Computed values

formula & symmetry & case & theory & result \\
\hline
VS2 & R3m, No. 160 & - & r2SCAN+rVV10 & theoretical Eg 0.00 eV \\
Cd(C4H4N2)(SCN)2 & P21/m & - & r2SCAN+D4 & theoretical Eg 2.78 eV \\
InTe2 & C2/m & - & r2SCAN+rVV10 & modulus of elasticity in shear 12 GPa; Young's modulus (Y) 32 GPa \\
HfNbB3 & Cmcm, No. 63 & (101) surface plane & r²SCAN & γ_surf 3.13 J m-2 \\
Ba2Bi2O5 & P21/c, No. 14 & - & r²SCAN & STH level depth 1.05 eV; EST (hole) 0.38 eV \\
Cu2CdSiTeSe3 & Cm & (001) surface & r2SCAN+rVV10 & γ_surf 0.43 J m-2 \\
La17LuSc6O36 & P1, No. 1 & - & HSE06 & mean atomic volume 16.2 Å^3/atom \\
CuPS & Pnma, No. 62 & - & HSE06 & theoretical minimum direct band gap 0.71 eV \\
KHg & P-1 & (100) surface & the study of adsorption in HSE06 (starting from r2SCAN's structures) & hybrid-DFT (HSE06) adsorption energy for *H 0.30 eV \\
SrGaSnH & P3m1 & - & r2SCAN+rVV10 & bulk modulus B0 46 GPa \\
Sc2S & R-3m & - & r2SCAN+rVV10 & bulk modulus B0 78 GPa \\
Rb4SiS4 & P42/nmc & neutral Si vacancy, Si-rich & r2SCAN+rVV10 & formation enthalpy 5.09 eV \\
AgGeSiP3 & Cc, No. 9 & - & HSE06 & net spin moment 0.00 μB per atom \\
Sc2Ni3P4 & P-4m2, No. 115 & (104) surface plane, no spin & r²SCAN & γ_surf 1.29 J m-2 \\
PdPt6Cu & Fm-3m, No. 225 & neutral platinum vacancy (V_Pt) & r2SCAN with the RPA's correction & formation energy of a neutral Pt vacancy including the random phase approximation correction 1.46 eV \\
ZrTi2Ge & P42/n, No. 86 & - & r²SCAN & ⟨γ⟩_Wulff 1.827 J m-2; relative area of the most exposed facet family in the Wulff construction 24 %; flatness of the equilibrium crystal habit 1; Wulff shape elongation 1.04; particle sphericity from the Wulff construction 0.97; energy of formation for a particle 5 nanometres in size -0.244 eV per atom \\
Ba2Sc2O5 & Ima2, No. 46 & - & HSE06 & theoretical Eg 4.20 eV \\
Pt6CuSn & Fm-3m, No. 225 & (110) surface plane & r²SCAN & electron work function 4.89 eV \\
GdTa3O9 & Pnma, No. 62 & - & r²SCAN & formation energy -3.28 eV per atom \\
HfMoSb4 & Cm, No. 8 & - & r2SCANh & mean atomic volume 22.9 Å^3/atom \\
SrRh3Zn2 & P6/mmm, No. 191 & (21-30) surface plane & r2SCAN+rVV10 & γ_surf 1.74 J m-2 \\
NdNi2Sn2 & P4/nmm & - & r²SCAN & formation energy -0.55 eV per atom \\
Zn2Ti3O8 & P63mc, No. 186 & - & HSE06 & theoretical minimum direct band gap 4.12 eV \\
SrGe(PO4)2 & C2/m, No. 12 & - & r2SCAN+rVV10 & theoretical density 4.04 g/cc; energy above the convex hull of competing phases -26 meV/atom; E_coh 5.59 eV per atom \\
BeAl2SiN4 & Pc, No. 7 & (210) surface plane & r²SCAN & ionisation potential from a semi-local functional 6.44 eV; χ (semilocal DFT) 0.70 eV \\
Cd2Zn2TeSe3 & C2, No. 5 & silver substitutional on cadmium (Ag_Cd) & r2SCAN+rVV10, against HSE06's band edges & acceptor CTL w.r.t. VBM 0.57 eV; trap depth of the deepest defect level, relative to the nearest band edge 0.57 eV; defect PL peak position 1.05 eV; classical capture barrier 1.81 eV \\
CdAlSbTe & R3m, No. 160 & - & HSE06 with spin-orbit coupling where it matters, at 300 K & hole density-of-states effective mass (HSE06) 0.35 mₑ \\
Ca4HfN4 & P-1, No. 2 & - & G₀W₀@r2SCAN (with r2SCAN's spin-orbit coupling added) & smallest direct bandgap in single-shot GW (G₀W₀) with spin–orbit effects 2.44 eV; theoretical energy of the minimum direct gap above Eg in G₀W₀ with SO coupling 0.13 eV \\
CdZn2Te2S & Cmc21, No. 36 & start: r²SCAN & G₀W₀@r2SCAN & min. Eg^dir (G0W0, r2SCAN start) 2.45 eV; energy of the minimum direct gap above Eg in r²SCAN-based G₀W₀ 0.00 eV \\
Sc2SiS & Cmcm, No. 63 & neutral sulfur vacancy (V_S), S-rich & r²SCAN & formation enthalpy 4.55 eV \\
Y2Mo3Si4 & P21/c, No. 14 & (011) surface plane & r²SCAN & electron work function 3.44 eV \\
Ba24Cr7O44(SO4) & Cm, No. 8 & - & r²SCAN & formation energy -2.62 eV per atom \\